crystal; system; method; remark; result
Ge(110):H (1 H per top Ge); etch step (*Ge)(*GeH)2GeH + NF2(g) → (*Ge)(*GeH)2Ge• + NHF2(g) (NF2• taking H), simulation box with 1.36 nm² in-plane area; rev-vdW-DF2//r²SCAN+rVV10; not checked against measurements; "adsorption energy ΔE_ads of the unreacted species (more negative = more strongly bound) -0.12 eV; relative energy of the separated products (separated reactants = 0) -0.27 eV; energy of the adsorbed products relative to the separated reactants -0.51 eV; desorption energy E_des of the volatile product 0.23 eV"
Ge (Fd-3m) with Be on 0.781% of the Ge sites (3.4×10²⁰ cm⁻³); periodic array of neutral dopants, at the undoped r2SCAN lattice, no spin-orbit coupling, conduction band edge taken at L; LAK on r²SCAN geometries; not checked against measurements; free-hole density normalized to the dopant density (p/N_dop) 2
HF2⁻-induced splitting of WO2(OH)-OWO2OH (WO3 model cluster) at its W–O bond under aqueous conditions; microsolvated by 6 extra waters, 1 mol/L etchant, metal binds the entering ligand first; r²SCAN-D4/SMD//B3LYP-D4; "this method missed its lab check; the change with temperature is unreliable; the metal has fewer neighbors than in many solids, so may react far more easily than its film; the metal may hold too few waters; ωB97M-V's barriers on metals are below measured ones; forms with a further bridge, which can be much lower, were left out"; log10 of the reaction rate per bond in 1/s from the Eyring equation at 80 °C with 1 M etchant 5.0
O_C with additional H in the near-interface region of SiO2/4H-SiC(11-20); 2.5 Å on the 4H-SiC side of interface 1; HSE06; "one site in one model; includes a wider rearrangement of the stack; not checked against measurements"; H binding energy at fixed charge state q = +2 (free-atom reference, positive = bound) 2.94 eV